Calculated properties

tetragonal Zn₂SnSiAs₄ [#82]; strained cells' stresses (r2SCAN); AMSET input longitudinal modulus: 123 GPa
trigonal TlPt₂Se₃ (thallium platinum selenide) [#164], temperature: 900, bands: hse06, carriers: holes, doping: 19; strained cells' stresses (r2SCAN+rVV10); AMSET input longitudinal modulus: 73 GPa
Mg2SnSiP4 [I-4]; strained cells' stresses (r2SCAN); AMSET input longitudinal modulus: 116 GPa
orthorhombic PbHfS₃ (lead hafnium sulfide) [#62], temperature: 300, carriers: holes, doping: 19; strained cells' stresses (r2SCAN+rVV10); AMSET input longitudinal modulus: 72 GPa
rhombohedral ZnPtO₃ (zinc platinum oxide) [#148]; strained cells' stresses (r2SCAN+rVV10); AMSET input longitudinal modulus: 250 GPa
GeSe2 [Fdd2]; strained cells' stresses (r2SCAN); AMSET input longitudinal modulus: 27 GPa
monoclinic ZrTe₂O₈ [#15], temperature: 300, carriers: electrons, doping: 19; DFT (r2SCAN); AMSET input longitudinal modulus: 273 GPa
orthorhombic Mg₃TeSe₂ [#36], temperature: 600, bands: hse06, carriers: holes, doping: 19; strained cells' stresses (r2SCAN+rVV10); AMSET input longitudinal modulus: 67 GPa
AgCuZnSiSe4 [I-4]; strained cells' stresses (r2SCAN); AMSET input longitudinal modulus: 96 GPa
monoclinic LaVO₄, temperature: 900, bands: hse06, carriers: electrons, doping: 19; strained cells' stresses (r2SCAN); AMSET input longitudinal modulus: 162 GPa
trigonal BaZnO₂ (barium zinc oxide) [#152], temperature: 300, carriers: electrons, doping: 19; strained cells' stresses (r2SCAN+rVV10); AMSET input longitudinal modulus: 145 GPa
orthorhombic SnTe (tin telluride) [#62], temperature: 600, bands: hse06, carriers: electrons, doping: 19; strained cells' stresses (r2SCAN+rVV10); AMSET input longitudinal modulus: 46 GPa
orthorhombic Na₂AgSb (sodium silver antimonide) [#63]; strained cells' stresses (r2SCAN); AMSET input longitudinal modulus: 48 GPa
CuNiSbS3 [P212121]; strained cells' stresses (r2SCAN+rVV10); AMSET input longitudinal modulus: 99 GPa
cubic ordered Mg₀.₇₅Cd₀.₂₅Te [#215]; strained cells' stresses (r2SCAN+rVV10); AMSET input longitudinal modulus: 57 GPa
Li2GeS3 [Cmc21]; strained cells' stresses (r2SCAN); AMSET input longitudinal modulus: 61 GPa